DFT results

[DFT (PBEsol)] atomic silicon adsorbed on the Si-terminated (112) surface of MoSi2 in the C11b structure, top atoms shifted to the lowest form found in the cut's own cell (remark: not checked against measurements; may depend on the cell's size; this form of the face wouldn't be stable in equilibrium; may not be converged with the cell's size): E_form^eff (T = 300 °C, vs. bulk crystal at exact stoichiometry) = 0.14 eV
[HSE06 ΔSCF] amorphous HfO2 on amorphous InGaZnO4, O atom (bonded to 1 In at 2.07 Å, 1 Hf at 2.07 Å and 2 Zn at 2.18 to 2.25 Å; bonded to the added Hf; 2.5 Å into the amorphous InGaZnO4 from the interface) at Hf on Ga's site with added H (charge +2; 2.3 Å into the amorphous InGaZnO4 from the interface) in a stack (remark: atoms' shifts narrowly missed their lab check; one small model of the interface; includes a wider rearrangement of the stack): O 1s chemical shift from the average binding energy in the bulk-like region of the amorphous InGaZnO4 in the absence of the defect = 0.09 eV
[r2SCAN+rVV10] non-crystalline SiO2 with 1 mol of OH per 6 mol of Si (simulation cell Si36O75H6), reaction Si-O + HBr → Si-Br + H-O of one molecule with one Si-O bond, at one 1.61 Å bond picked as typical, with the attacked Si bonded to 4 O, and the leaving O to 2 Si at an angle of 170° to the bond (remark: the glass is a bond-switching model; rough, as the saddle's unstable mode wasn't resolved; the attacked bond doesn't fully break; a higher saddle may lie on the way): change in zero-point energy from the isolated gas molecule and empty glass to the transition state = 0.13 eV
[HSE06 ΔSCF on r2SCAN+rVV10 geometries] bare monoclinic HfO2(-111), F atom (in F3S; bonded to S, and to Hf of the surface; F-S 1.86 Å, F-surface Hf 2.26 Å) of reacted SF4 (split into F3S (on Hf and O) and F (on Hf)), coverage 0.76 per nm² (remark: its lab check passed, but had no case like this; other products may be lower): EB(F 1s) (adsorbate-free surface E_vac = 0, calibrated to one experimental line) = 690.61 eV
[ωB97M-V/SMD//B3LYP-D4] aqueous cleavage of the Si-O bond of Si(OH)3-OSi(CH3)3 (a cluster model of a silylated oxide or low-k film) by HF, 3 further explicit waters, etchant at 1 mol/L, associative path (remark: this method missed its lab check): electronic energy of the post-reaction complex with respect to the separated reactants = -49.7 kJ mol⁻¹
[r2SCAN molecular dynamics] initially bare Ge(100), with buckled dimers (p(2×2)), then modified (added HCl: 0.8 per nm²), recoil ejection of H from the surface, kick along the outward normal to the H atom, which has 1 H-Ge bond to the surface and lies 0.52 Å below the highest atom, 1.28 nm² cell at 0 K (remark: this method missed its lab check on differences between elements' cohesive energies; from the kinematics of one elastic head-on hit from behind, so not a sputtering threshold): He ion energy at which the maximum energy transfer equals the threshold recoil energy = 4.96 eV, Ne ion energy at which the maximum energy transfer equals the threshold recoil energy = 17.6 eV, Ar ion energy at which the maximum energy transfer equals the threshold recoil energy = 33.2 eV, Kr ion energy at which the maximum energy transfer equals the threshold recoil energy = 67.9 eV, Xe ion energy at which the maximum energy transfer equals the threshold recoil energy = 105 eV, threshold electron energy for knock-on ejection = 1.46 keV
[PBE0-D3(BJ)//ωB97X-D3(BJ)] gas-phase dissociation BMe2(SiMe3) → BMe(SiMe3) + CH3 (remark: not checked against measurements): 0 K bond dissociation energy = 4.13 eV
[PBEsol on HSE06 geometries] ordered Hf0.5Zr0.5O2 [Pc, no. 7], scandium-hydrogen pair (Sc_{Hf}–H_{i}), polar orthorhombic phase, Hf and Zr in alternate (001) planes, charge -1, spin 1/2, about C1 symmetry, nucleus: O with 2 Hf at 2.11 to 2.27 Å and 2 Zr at 2.14 to 2.23 Å, 2.23 Å from the atom with the most spin (remark: this charge is never the stable one): isotropic ¹⁷O hyperfine constant A_iso = -8.09 MHz, A_dip(¹⁷O) (A∥ = A_iso + 2A_dip) = -5.15 MHz, spin density integrated over the atom's Voronoi cell = 0.051 electrons
[r2SCAN+rVV10] β-Si3N4(0001) surface with 6.0 NH2 groups and 6.0 NH groups per nm², etch step (*N)2(*NH)Sn(NH2) + HF(g) + H2O(g) → (*N)2(*NH)SnF + H2O(g) + NH3(g) (HF replacing NH2, with H2O as the proton's relay; Sn in place of the reacting Si atom), 1.50 nm² cell (remark: a proton is already shared or passed in the adsorbed state): ZPE correction to Ea (adsorbed state → TS) = -0.07 eV, zero-point energy correction to the co-adsorption energy of the two reactant molecules = 0.15 eV
[r2SCAN+rVV10] amorphous ZnSnO3 network, reaction Sn-O + H2 → Sn-H + H-O of one molecule with one Sn-O bond, mean over 3 typical bonds (remark: this method missed its lab check on reaction energies; a learned potential made the glass; the search is unsure in glasses with a metal; reducing the cations instead may be far more favourable; many such bonds gave no path; at some sites the attacked bond doesn't fully break): net reaction energy E_rxn (reference: molecule in vacuum and empty glass matrix, negative values favorable) = 1.29 eV
[r2SCAN-D4//rev-vdW-DF2] gaseous Mn2(C4H14NSi2)4 in the saturated vapor over solid Mn2(C4H14NSi2)4 (C4H14NSi2 has SMILES C[SiH](C)[N-][SiH](C)C), molecular crystal, space group P-1, 1 formula unit per primitive cell (remark: the same calculation in rev-vdW-DF2 missed its lab check on differences between like compounds; melting and decomposition are ignored; this method overstates metal-organics' vapor pressures, on average over tenfold; the crystal's bond lengths may be wrong, to judge by measurements; a very soft mode may overstate the entropy and pressure): molar fraction at a saturation vapour pressure of 1 Torr = 0.99
[harmonic transition-state theory on RPBE//rev-vdW-DF2] elementary step AlHCl2* → AlHCl* + Cl* on the Al/Cu-terminated θ-CuAl2(101) surface: log₁₀ of the forward rate constant kf (s⁻¹) at 200 °C = 11.7, log₁₀ of the forward rate constant kf (s⁻¹) at 300 °C = 12.0, log₁₀ of the forward rate constant kf (s⁻¹) at 400 °C = 12.2, log10 of the site-normalized backward rate constant in s⁻¹ at unit coverages, 300 °C = 10.5, log10 of the reactive sticking probability at 300 °C = 0.0
[DFT (r2SCAN)] a-InGaZnO4 (cooling rate 270 K/ps), O atom (bonded to 2 In, 1 Ga and 1 Zn; to 2 In and 1 Ga without the defect; 3.02 Å from the defect) at an O vacancy with one H 3.6 Å away (charge -1; as H on metal; the missing O was bonded to 2 In and 1 Ga; the metals nearest to the vacant site are Zn at 1.5 Å, In at 1.9 Å, Zn at 2.1 Å, Zn at 2.6 Å and Ga at 3.0 Å) (remark: such values missed their lab check; a learned potential made the glass; metals trap two of the electrons, and in HSE06 such forms are almost never as stable as charge +1; includes a lasting rearrangement of the glass): nuclear quadrupole coupling constant C_Q of ¹⁷O = -1.72 MHz, quadrupole asymmetry parameter η = 0.72
[r2SCAN+rVV10//rev-vdW-DF2] RhCl(PF3)2 on the (111) surface of rhodium precovered with 5.1 oxygen atoms per nm², 1.57 nm² cell (remark: the same calculation in rev-vdW-DF2 missed its lab check on clean surfaces; the slab's lower magnetic state isn't used): adsorption energy (negative values indicate binding) = -3.09 eV
[PBEsol on r2SCAN geometries] hexagonal B2Ta [P6/mmm, no. 191], vacancy-assisted magnesium migration, on Ta's site, paired with a vacancy of Ta (remark: the same calculation in r2SCAN missed its lab check; a structure wasn't relaxed in its final electronic state): diffusion activation energy at constant vacancy concentration = 6.74 eV
[DFT (LDA)] parallel (P) GaSe-type AlS on PtS2, stacked AbC AbbA from bottom to top, sites lettered from the bottom, anions in capitals, strained to a common lattice (remark: not checked against measurements): valence band edge Ev relative to the vacuum above the top surface = -5.853 eV, conduction band minimum relative to the top vacuum level = -4.405 eV
[DFT (r2SCAN)] Mo [Im-3m, no. 229], ordered alloy with Ag substituting for 1 of 16 Mo atoms, neutral Mo15Ag cell of symmetry Pm-3m: mean lattice parameter ⟨a⟩ (host-cell basis) = 3.158 Å
[HSE06 on r2SCAN geometries] a-In-Ga-O (cation ratio In:Ga = 1:5), O atom (bonded to 3 Ga; 2.98 Å from the defect) at an O vacancy (charge 0; the missing O was bonded to 3 Ga; nearest metals Ga at 1.5 Å, Ga at 1.6 Å, Ga at 2.3 Å, In at 3.5 Å and Ga at 3.7 Å) (remark: such values missed their lab check; a learned potential made the glass): nuclear quadrupole coupling constant C_Q of ¹⁷O = 5.92 MHz
[vdW-DF2] CH3CH2OH on clean Cu(110), coverage 0.93 per nm², intact: min. d(O–Cu), adsorbate O to surface Cu = 2.23 Å
[ωB97X-D3(BJ)] gaseous MoCl5(hmds)⁺, doublet, rearranged, cation of: (bis(trimethylsilyl)amido)pentachloromolybdenum (remark: the ion is at best metastable): charge on the Mo atom from Hirshfeld population analysis (HPA) = 0.69 e, algebraically smallest Hirshfeld charge of an individual chlorine atom = -0.10 e, maximum Cl partial atomic charge (Hirshfeld) = 0.13 e, Hirshfeld ρs(Mo) = 0.80, lowest Hirshfeld spin population on a single Cl atom = 0.00, maximum Hirshfeld spin population on a single Cl atom = 0.10
[r2SCAN with HSE06 band edges] cubic ordered Ga0.25Al0.75P [P-43m, no. 215], platinum at an interstitial site (Pt_{i}), an ordered alloy, in the growth that favours it most, with chemical potentials relative to the elements of -1.29 eV for Pt (remark: a lower state may be missing; the defect may not keep this charge in a larger cell; not checked against measurements): formation energy (charge -1, Fermi level at VBM) = 5.17 eV, formation energy (charge -2, Fermi level at VBM) = 7.85 eV
[rev-vdW-DF2] clean (111) surface of aluminum, band of the symmetric N-C stretch of CH3 bonded to N (one mode per cell) at the reacting site after the step SiMe3* → SiMe2* + Me* (earlier: SiMe3(NMe2) dissociates at its bond to NMe2), 1.1 nm² cell (remark: the product may have lower forms): average interatomic distance in the bonds that stretch = 1.482 Å
[r2SCAN on r2SCAN+rVV10 geometries] Si32C16O48H32 supercell representing OSG (SiCOH) with one CH2 bridge per three oxygen bridges, reaction Si-C + CH3OH → Si-OCH3 + H-C of one molecule with one Si-C bond, at one 1.86 Å bond picked for a low transition state, with the attacked Si bonded to 3 O and 1 C, and the leaving C to 2 H and 2 Si at angles of 110°, 110° and 112° to the bond (remark: barely checked against measurements; the glass is a bond-switching model; probably about 0.2 eV too low, to judge by coupled cluster on molecules): TS energy (relative to the isolated molecule and bare glass) = 1.57 eV, Ea (from the molecule's lowest state next to the bond) = 1.76 eV
[PBEsol ΔSCF on r2SCAN+rVV10 geometries] hydroxylated hexagonal La2O3(0001), with 10.0 OH per nm², O atom (bonded to H and C, and to La of the surface; donating an H bond to O) of intact adsorbed acetylacetone (enol), coverage 0.83 per nm² (remark: its lab check passed, but had no case like this; one of several forms of this termination; the surface is metastable, as it has a lower form; the substrate's O line converged slowly; at best metastable, as a reacted form is lower; a bond of the surface opens; a little less sure, as it converged slowly): binding energy offset of the oxygen 1s photoemission peak from the substrate's own peak = 3.31 eV